Calculated properties

Q: What does r2SCAN with HSE06 band edges give for a Fe_i center in AlGa3P4 (No. 215) (ordered phase of the alloy) (remark: a lower state may be missing)?
A: The zero-phonon line for hole capture in charge state 0 is 1.43 eV, the relaxation energy E_rel (hole capture, initial charge 0) is 0.30 eV and the photoluminescence linewidth at room temperature for recombination of a valence-band hole with the defect in charge state 0 is 0.30 eV.

Q: What does hybrid DFT (HSE06) give for Ni on In's site in InAl3P4 (P-43m) (an ordered alloy) (remark: this method missed its lab check on levels)?
A: The zero-phonon line for electron capture in charge state 0 is 1.81 eV, the lattice relaxation energy for electron capture by the 0 charge state is 0.23 eV, the avg. phonon energy (e⁻ capture at q = 0) is 40 meV, the lower bound on the electron–phonon coupling strength (Huang–Rhys S) for electron capture at defect charge 0 is 5.6, the classical barrier for electron capture by multiphonon emission at a center of charge 0 is 2.78 eV and the free-to-bound emission peak (radiative electron capture, initial q = 0) is 1.58 eV.